First-principles data

Formula & Case & Theory & Remark & C_Q(¹⁷O) [MHz] & Electric-field-gradient (EFG) asymmetry η \\
\hline
low-density a-InGaZnO$_{4}$ (ρ = 4.75 g/cm³) & O atom (of a hydroxyl; neighbours Ga at 1.92 Å (which has 4 O), In at 2.15 Å (5 O); H at 0.973 Å; 0.97 Å from the defect) at interstitial H (charge +1; as a hydroxyl; nearest metals Ga at 2.6 Å, In at 2.8 Å, Ga at 2.9 Å, Zn at 3.0 Å and Zn at 3.4 Å) & r²SCAN & such values missed their lab check; a learned potential made the glass & -6.50 & 0.60 \\